Computed values

| Compound | Space group | System | Theory | Remark | Result |
|---|---|---|---|---|---|
| monoclinic Hf<sub>2</sub>GeSiO<sub>8</sub> | C2, No. 5 | La<sub>Hf</sub> center (site 2 of 2), 1 in 4 | r2SCAN meta-GGA | - | total spin magnetic moment of the cell 1 Bohr magnetons; max. atomic spin moment m<sub>s</sub> 0.298 Bohr magnetons |
| (100) monoclinic hafnium titanate surface | C2/m, No. 12 | 12.1 Å film | r2SCAN meta-GGA | doubtful: it includes the strain energy of another functional's geometry | surface energy per unit area 1.04 J m-2 |
| cubic MnCoAlSi (manganese cobalt aluminum silicide) | F-43m, No. 216 | - | r2SCAN meta-GGA | doubtful | electronic density of states near the Fermi level (within about 0.2 eV) 0.614 states/eV per atom |
| (11-20) 2H delafossite silver cobalt oxide surface | - | 5.8 Å film | r2SCAN meta-GGA | - | calculated E<sub>g</sub> 0.48 eV |
| ZrPtSe3Te | P3m1 | neutral Zr-on-Pt antisite, 24-atom cell | r2SCAN+D3(BJ) | - | electronic density of states near the Fermi level (within about 0.4 eV) 0.200 states/eV per atom |
| monoclinic MgCd<sub>4</sub>O<sub>5</sub> (magnesium cadmium oxide) | Cm, No. 8 | - | SevenNet-l3i5 (machine-learned potential) | - | volume per atom 16.0 Å³/atom |
| orthorhombic VCoSi (vanadium cobalt silicide) | Pnma, No. 62 | - | DFT-LDA | - | electronic density of states near the Fermi level (within about 0.4 eV) 0.763 states/eV per atom |
| trigonal Ga<sub>5</sub>AlN<sub>6</sub> (gallium aluminum nitride) | P3m1, No. 156 | Ge<sub>Ga</sub> center (site 5 of 5), 1 in 20 | GGA-PBE | doubtful | energy of substitution 2.09 eV |
| HfSiC2 | P3m1 | neutral C vacancy (site 3 of 6), 36-atom cell, from the pure elements | MACE-MPA-0+D3(BJ) (machine-learned potential) | - | defect formation energy -0.53 eV |
| cubic CuAl<sub>3</sub> intermetallic | Pm-3m, No. 221 | - | GGA-PBE | - | electronic density of states near the Fermi level (within about 0.4 eV) 0.349 states/eV per atom |
| TaW3Si8 | Pmmm | neutral Si vacancy (next to 5 Si, 2 Ta and 3 W), 24-atom cell, from the pure elements | GGA-PBE | - | defect formation energy 2.67 eV |
| Al2CS | P3m1 | (11-20) surface, 3.4 Å film | HSE06@PBE | - | calculated min. direct gap 3.123 eV |